Simulation summary

## Sc2MoN4 (space group Pmma, #51)
DFT-r2SCAN results
calculated E_gap: 0.49 eV

## LiFe2Ga4 (space group P4/mmm)
DFT-r2SCAN results
remark: not an altermagnet
degree of spin polarisation of a current flowing in the best direction: 0.00 %
maximum altermagnetic spin splitting: 0.00 eV
average AM spin splitting: 0.000 eV

## FeZrF7 (space group P4/mbm, #127)
r2SCAN+U+rVV10 results
atomic volume: 13.1 Å3/atom

## Ni2MnTiO6 (space group R3, #146)
r2SCAN+U results
E(lowest collinear) − E(spin spiral): 0.0 meV per magnetic atom
spin-spiral twist rate q: 0 ° per nm
deviation from collinearity of the nearest mutually rotated spins in the spin spiral: 0.00 deg
share of the cost of twisting the spins removed by exchange frustration: 0.00 %

## PrCoIn2 (space group Cmmm)
DFT-r2SCAN results
remark: 4f moments left out
maximum on-site magnetic moment: 1.60 μ_B
saturation magnetization: 0.00 T
absolute spin polarisation at the Fermi level: 0.00 %
E(lowest non-FM order) − E(FM): -35 meV per magnetic atom

## FeRu4Si (space group P-6m2, #187)
DFT-r2SCAN results
ΔHf: -0.03 eV/atom

## MoMn3As3 (space group P2/m, #10)
r2SCAN+rVV10 results
maximum on-site magnetic moment: 3.85 μ_B
saturation magnetization: 0.71 T
absolute spin polarisation at the Fermi level: 15 %
E(lowest non-FM order) − E(FM): -35 meV per magnetic atom

## Ni4Pd (space group I4/m, #87), u: 6.6, j: 0.88, double counting: fixed, bands: pbesol, kelvin: 600
PBEsol+DMFT at 600 K with U = 6.6 eV, J = 0.88 eV and a fixed double counting, paramagnetic results
DMFT bandgap Eg in the PM phase: 0.0 eV
ratio of the DMFT effective mass to the band mass: 1.93
Sommerfeld coefficient γ per formula unit from DMFT: 89.6 mJ/(mol K²)
largest dynamically screened local magnetic moment along a single axis in the paramagnetic phase (DMFT): 0.34 μ_B
maximum DMFT instantaneous local moment √⟨m_z²⟩: 1.04 μ_B